First-principles data

samarium monosulfide in Fm-3m, -1% uniaxial strain along [110] by WC → magnetization M 2.92 μB per atom
Pd3NiGe2Si2 in Pm, -1.5% uniaxial strain along [100] by DFT (PBE) → volume per atom 15.1 A^3/atom
rock-salt ZrN in Fm-3m by CHGNet 0.3.0 (machine-learned potential) → polycrystalline longitudinal sound velocity 6.318 km s⁻¹, polycrystalline shear wave velocity 2.598 km s⁻¹, θD^el 379.4 K; vs observed: Debye temperature 515 K (calorimetric)
BaAgBi in P63/mmc, at 1 GPa by DFT (PBEsol) → lowest optical-branch frequency at the BZ center (negative for an imaginary mode) 27.62 cm-1
ScIn4GaN6 (scandium indium gallium nitride) in P3m1, +1.5% biaxial strain in the (0001) plane by SCAN → theoretical band-gap energy 0.69 eV
InGaS2 in R3m by SevenNet-0+D3(BJ) (machine-learned potential) → lowest optical-branch frequency at the BZ center (negative for an imaginary mode) 41.04 cm-1
Au2CuIn intermetallic in P4/mmm by DFT (LDA) → theoretical band-gap energy 0.00 eV
Fe2GeC4 in Fd-3m, on the lattice of Fe2GeO4 by DFT (PBEsol) → magnetization M 0.40 μB per atom
ZnMn2Se4 (zinc manganese selenide) in Fd-3m, -1% biaxial strain in the (001) plane by DFT (PBEsol) → magnetization M 1.05 μB per atom
MoCu in R-3m by DFT (PBE) → E_f 0.36 eV/atom
Co5SbO8 in R-3m by PBE+U → magnetization M 0.14 μB per atom
niobium diselenide, two-dimensional crystal by DFT (LDA) → lowest optical-branch frequency at the BZ center (negative for an imaginary mode) 131.8 cm-1